We ran r2SCAN on As3NSe4Y8 (space group #166) and found that its nearest-neighbour Y–N distance is 2.59 Å, its nearest-neighbour Y–As distance is 2.80 Å and its nearest-neighbour Y–Se distance is 2.89 Å.
When CaAg2Au4Ge (space group R-3m) is calculated with r2SCAN, the ω_p is 5.28 eV, the square root of the mean-square Fermi velocity is 8.87 ×10⁵ m/s, the figure of merit ρ_0λ is 16.5 ×10⁻¹⁶ Ω m², the minimum plasma energy ħω_p is 5.12 eV, the ω_p,max is 5.59 eV and the electrical resistivity times electron mean free path (ρ·λ) for transport along the best axis is 14.1 ×10⁻¹⁶ Ω m².
When BaF8Pd2 (space group #12) is calculated with r2SCAN, the hole effective mass at 21° from [101] is 6.9 m_e and the hole effective mass along [010] is 8.8 m_e.
We ran r2SCAN+rVV10 on Bi2S4Sn (space group #12) and found that its effective hole mass along the ab-plane normal is 0.48 m_e, its hole effective mass along [010] is 0.50 m_e and its effective hole mass parallel to a is 0.87 m_e.
When In5Zn (space group #12) is calculated with r2SCAN, the calculated energy band gap is 0.00 eV.
We ran r2SCAN on PtGeAs (space group Pbca) and found that its calculated energy band gap is 0.15 eV.
When MnRhIr4 (space group C2/m) is calculated with r2SCAN, the second-order elastic constant C44 is 161 GPa, the second-order elastic constant C55 is 164 GPa, the second-order elastic constant C66 is 186 GPa, the second-order elastic constant C15 is 43.8 GPa, the second-order elastic constant C25 is -32.5 GPa and the second-order elastic constant C35 is 2.1 GPa.
When AgCaPd2 (space group #123) is calculated with r2SCAN, the modulus of rigidity is 41.4 GPa, the Young's modulus (Y) is 109 GPa, the ν is 0.31, the mass density is 8.44 g/cm3, the bulk modulus of elasticity is 97.0 GPa and the universal anisotropy index (5G_V/G_R + K_V/K_R − 6) is 0.53.